First-principles data

- Ba2RuTaO6 (Fm-3m): LDA magnetic moment per atom 0.10 μB per atom